DFT results

Crystal & Space group & System & Theory & Result \\
\hline
α-bismuth oxide & P21/c & (21-3) facet & r2SCAN+rVV10 & surface energy 0.61 J/m² \\
Gd2Te2O7 & Fd-3m & - & HSE06, on the structure from r2SCAN, of the electrons alone, at long wavelengths & birefringence in HSE06 0.000; refractive index in HSE06 2.449 \\
ZnAlNOF6 & P3 & - & HSE06+D3 & calculated band gap 5.03 eV \\
Na3BSe3 & C2/c & - & HSE06 & volume 23.9 Å³ per atom \\